## VSi<sub>2</sub>O<sub>6</sub> (P4<sub>2</sub>/mnm, No. 136)
DFT (PBE) results
density ρ: 4.32 g/cc
decomposition energy (negative if stable): 177 meV per atom
cohesive energy per atom: 6.16 eV atom⁻¹

## CuHgSeBr (Pmma, No. 51)
DFT (PBE) results
density ρ: 6.41 g/cc
decomposition energy (negative if stable): 10 meV per atom
cohesive energy per atom: 2.21 eV atom⁻¹
measured: CuHgSeBr (orthorhombic): density = 6.9 g/cm³ (X-ray density from lattice parameters, X-ray diffraction)